First-principles data

Within DFT (PBEsol), Fe3Co2Ni7 [C2] is found to have a closest atom–atom distance of 2.440 Å.

Au6Sn2Bi intermetallic [No. 15] was studied in r2SCAN meta-GGA, where its closest atom–atom distance equals 2.714 Å.

Within HSE06 hybrid DFT, AgBrH3N [No. 11] is found to have a closest atom–atom distance of 1.017 Å.

scandium zirconium carbide (Sc2Zr3C4) [No. 12] was studied in r2SCAN meta-GGA, where its closest atom–atom distance equals 2.267 Å.

ordered Hg0.4Zn0.6Se0.6Te0.4 [No. 8] was studied in HSE06 hybrid DFT, where its closest atom–atom distance equals 2.467 Å.

ScCuSSe [C2/m] was studied in HSE06 hybrid DFT, where its closest atom–atom distance equals 2.331 Å.

Within r2SCAN meta-GGA, a (110)-oriented surface of WCr4 intermetallic [No. 87] (13.7 Å slab) (remark: doubtful) is found to have a closest atom–atom distance of 2.208 Å.

Within r2SCAN meta-GGA, palladium indium antimonide (Pd2InSb) [No. 14] is found to have a closest atom–atom distance of 2.651 Å.